Computed values

HSE06-D3(BJ)//r²SCAN+rVV10 run on amorphous SiO2 surface bearing 4.1 OH groups per nm², reaction [C5H13O2Si]* + Mo(PhEt)2 → [C5H13O2Si]Mo(PhEt)* + PhEt (Mo(PhEt)2 = bis(ethylbenzene)molybdenum) at a full inhibitor layer of trimethoxy(propyl)silane (bound by Si(nPr)(OMe)3 + H* → SiC5H13O2* + CH4O; 2.8 per nm²), 1.45 nm² periodic slab model (remark: not checked against measurements; from a constrained structure, not a true saddle; one patch of a glass that a learned potential made; the slab has a lower form) finished: apparent activation energy relative to the separated reactants = 2.43 eV, surface reaction barrier starting from the adsorbed state = 3.15 eV